Calculated properties

| compound | space group | case | theory | result |
|---|---|---|---|---|
| orthorhombic Ni2Si | Pnma | point defect Cr_{Ni}, lowest-energy inequivalent site | RPBE on r2SCAN geometries | Cr magnetic moment 2.32 μB |
| hexagonal Ti2AlN | P6_3/mmc | interstitial chromium (Cr_{i}) diffusion | RPBE on r2SCAN geometries | local magnetic moment on Cr in the transition state 2.53 μB |
| hexagonal Ti3SiC2 | P6_3/mmc | vacancy-mediated chromium diffusion, occupying the Si lattice site, associated with a missing Si atom | RPBE on r2SCAN geometries | magnetic moment of Cr in the lowest-energy state 2.48 μB |
| Ta | P42/mnm | Cr on Ta's site, the lowest of the inequivalent sites | RPBE on r2SCAN geometries | Cr magnetic moment 0 μB |
| orthorhombic ZrSi2 | Cmcm | vacancy-mediated chromium diffusion, on Zr's site, paired with a Zr vacancy, axes c < a < b | optB86b-vdW on r2SCAN geometries | local magnetic moment on Cr in the transition state 1.48 μB |